First-principles data

Compound, Case, Theory, Remark, Result
the reaction RhO(cod)* → Rh(cod)* + O* on Rh(111), "cod: 1,5-cyclooctadiene", RPBE//rev-vdW-DF2, -, activation energy (E_a) relative to the adsorbed reactant state 0.04 eV
surface reaction MoO(OH)I2_ads → MoO2I2_ads + H_ads on single-crystal Mo(321), -, rev-vdW-DF2, "this method missed its lab check; a bond is so stretched that an adsorbate may be little more than its pieces; the barrier may be far too high, as the path may not begin at the reactant's lowest pose", activation energy (E_a) relative to the adsorbed reactant state 0.80 eV
reaction Ru(chd)(CO)3* → Ru(chd)(CO)2* + CO* on Ru(0001) precovered with 5.0 O per nm², "1.59 nm² cell, chd: 1,3-cyclohexadiene", RPBE//rev-vdW-DF2, -, "activation energy (E_a) relative to the adsorbed reactant state 0.06 eV; E_TS − E(gas-phase reactant) -0.22 eV; transition-state destabilization relative to the clean surface, both energies referenced to the gas (positive = less stable) 0.84 eV"
surface reaction SiCl2(CH3)2_ads → SiCl(CH3)2_ads + Cl_ads on single-crystal Ir(111), -, optB88-vdW//rev-vdW-DF2, the same calculation in rev-vdW-DF2 missed its lab check, activation energy (E_a) relative to the adsorbed reactant state 0.55 eV; E_TS − E(gas-phase reactant) -0.11 eV